Computed values

## NiFeO(AsO₄) (space group Imma)
r2SCAN results
magnetic moment: 0.00 μB/atom

## Cs2RuH5 (space group Cm)
r2SCAN results
magnetic moment: 0.00 μB/atom

## CuHgSeI (space group P3m1)
r²SCAN+rVV10 results
magnetic moment: 0.00 μB/atom

## CsSnICl₂ (space group P4/mbm)
HSE06 results
magnetic moment: 0.00 μB/atom

## TlScHfS₄ (space group Cmc2₁)
r²SCAN+rVV10 results
magnetic moment: 0.00 μB/atom

## Cu₅Te₃ (space group R-3m)
rev-vdW-DF2 results
magnetic moment: 0.00 μB/atom

## SrMnTeO6 (space group P312)
r²SCAN+U results
magnetic moment: 0.00 μB/atom

## Cr₂VWO₈ (space group C2/m)
r²SCAN+U results
magnetic moment: 0.58 μB/atom

## Gd2SiO5 (space group P21/c)
r2SCAN results
magnetic moment: 0.00 μB/atom

## URh₂B₂C (space group I4/mmm)
r2SCAN results
remark: the magnetic order is undecided
magnetic moment: 0.00 μB/atom

## MnSc4S5 (space group I4/m)
r²SCAN+rVV10 results
magnetic moment: 0.00 μB/atom

## Lu₂PH₃ (space group P-3m1)
r2SCAN results
magnetic moment: 0.00 μB/atom

## Sr₄MnO₅ (space group P2₁/m)
r2SCAN results
magnetic moment: 0.00 μB/atom

## Rb₃NbTe₄ (space group I-43m)
r²SCAN+rVV10 results
magnetic moment: 0.00 μB/atom

## Sb(NH₃)Cl₇ (space group P1)
r²SCAN+D4 results
magnetic moment: 0.00 μB/atom

## P₃O₂F₁₁ (space group P1)
r²SCAN+D4 results
magnetic moment: 0.00 μB/atom

## dimolybdenum nitride (Mo₂N) (space group P-31m)
r2SCAN results
magnetic moment: 0.00 μB/atom

## CuAu₃ (space group Pm-3m)
r2SCAN results
magnetic moment: 0.00 μB/atom

## La₂InSi₂ (space group Pbam)
r2SCAN results
magnetic moment: 0.00 μB/atom

## Ti₂FeOs (space group Fm-3m)
r2SCAN results
magnetic moment: 0.00 μB/atom

## NaYSe₂ (space group Fd-3m)
PBE results
magnetic moment: 0.00 μB/atom

## Y₇Te₈I₅ (space group Cm)
r²SCAN+rVV10 results
magnetic moment: 0.00 μB/atom

## RbMg₈Se₈Br (space group Amm2)
r²SCANh results
magnetic moment: 0.00 μB/atom

## CsAgMnO₃ (space group Pbcm)
r²SCAN+U results
magnetic moment: 0.00 μB/atom

## ferroelectric caesium dihydrogen phosphate
r2SCAN results
magnetic moment: 0.00 μB/atom

## Cu₂PtCl₆ (space group P2₁/c)
r²SCAN+rVV10 results
magnetic moment: 0.00 μB/atom

## KCuNiF₆ (space group P4/nmm)
r2SCAN results
remark: the magnetic order is undecided
magnetic moment: 0.00 μB/atom

## LiMn₅O₆ (space group P31m)
r²SCAN+U results
remark: the magnetic order is undecided
magnetic moment: 0.41 μB/atom

## RbTl2AlF6 (space group Fm-3m)
r2SCAN results
magnetic moment: 0.00 μB/atom

## NaMn₂SbTe (space group I4₁md)
r2SCAN results
magnetic moment: 0.00 μB/atom

## BaMg₅Sb₄ (space group I-4m2)
r²SCAN+rVV10 results
magnetic moment: 0.00 μB/atom

## Rb3NiO3 (space group C2/m)
r2SCAN results
magnetic moment: 0.00 μB/atom